Calculated properties

With harmonic transition-state theory on rev-vdW-DF2, we obtain for the surface reaction CHCCHCCH_ads → CHCCHCC_ads + H_ads on single-crystal Ir(100) (remark: this method missed its lab check on barriers) a log10 of the forward rate constant in s⁻¹ (200 °C) of 4.1, a log10 of the forward rate constant in s⁻¹ (300 °C) of 5.7, a log10 of the forward rate constant in s⁻¹ (400 °C) of 6.9 and a log10 of the backward rate constant in s⁻¹ (300 °C, per site at unit coverages) of 6.8.
Calculations on the reaction Rh(MeCp)(chd)* + O* → Rh(chd)* + cyclo[C(CH3)(O)CHCHCHCH]* on Rh(111) precovered with 7.6 O per nm² (1.57 nm² cell, chd: 1,3-cyclohexadiene) with harmonic transition-state theory on rev-vdW-DF2 (remark: this method missed its lab check on clean surfaces' barriers; includes a transfer of charge that depends on the cell, and is probably overstated; the layer has a lower arrangement that the search missed; the barrier may be too high, as the path starts above the reactants' lowest state; the layer rearranges into a higher form than its reference, and a lower one may exist; the search may have missed a lower arrangement of the layer; the path may rise further; only an estimate, as no saddle converged; may be too fast, as any rise to the separated fragments isn't counted) yield a log10 of the forward rate constant in s⁻¹ (200 °C, per site at unit coverages) of -7.9, a log10 of the forward rate constant in s⁻¹ (300 °C, per site at unit coverages) of -4.6 and a log10 of the forward rate constant in s⁻¹ (400 °C, per site at unit coverages) of -2.2.
With harmonic transition-state theory on rev-vdW-DF2, we obtain for (CH3)3CNH2(ads) → CH3C(CH2)(CH3)NH2(ads) + H(ads) on Mo(110) at an O precoverage of 10.7 nm⁻² (1.12 nm² cell) (remark: this method missed its lab check on clean surfaces' barriers; the layer has a lower arrangement that the search missed; the layer rearranges into a higher form than its reference, and a lower one may exist; may be too fast, as any rise to the separated fragments isn't counted) a log10 of the forward rate constant in s⁻¹ (200 °C) of 3.0, a log10 of the forward rate constant in s⁻¹ (300 °C) of 4.6 and a log10 of the forward rate constant in s⁻¹ (400 °C) of 5.8.